Calculated properties

| compound | system | method | remark | activation barrier from the adsorbed reactant [eV] |
|---|---|---|---|---|
| the reaction NH2* → NH* + H* on Al/Sc-terminated Al3Sc(111) | - | optB88-vdW//rev-vdW-DF2 | the same calculation in rev-vdW-DF2 missed its lab check | 0.99 |
| the reaction CH* → C* + H* on Mo/Si-terminated tetragonal MoSi2(110) | - | rev-vdW-DF2 | this method missed its lab check | 1.65 |
| the reaction Rh(CH2CHCHCH2)* → Rh* + CH2CHCHCH2* on Rh(111) | - | optB88-vdW//rev-vdW-DF2 | the same calculation in rev-vdW-DF2 missed its lab check; the saddle has no imaginary mode on a rigid slab | 0.45 |
| the reaction Mo(PhEt)* → Mo* + PhEt* on Mo(110) precovered with 8.0 O per nm² | 1.12 nm² cell, PhEt: ethylbenzene | rev-vdW-DF2 | this method missed its lab check on clean surfaces' barriers; only an estimate, as no saddle converged | 2.05 |